Simulation summary

compound & space group & system & functional & remark & maximum zone-center phonon frequency (no LO-TO splitting) [1/cm] \\
\hline
CsPbTlCl6 & P312 & +1% equibiaxial strain in (11-20) & PBEsol & without LO-TO splitting & 235 \\